First-principles data

## TaPtAs2Cl2 (Pm)
PBE+D3(BJ) results
first-shell ⟨d⟩ at the Cl site: 2.618 Å

## SiSCl2 (C2/m)
rVV10 results
first-shell ⟨d⟩ at the Cl site: 2.245 Å

## Cs5RbCl6 (P2/m)
PBE results
first-shell ⟨d⟩ at the Cl site: 3.789 Å

## Sc2Bi2As3Cl3 (C2/m)
PBE+D3(BJ) results
first-shell ⟨d⟩ at the Cl site: 2.982 Å

## InCl3 (P21/c)
rev-vdW-DF2 results
first-shell ⟨d⟩ at the Cl site: 2.426 Å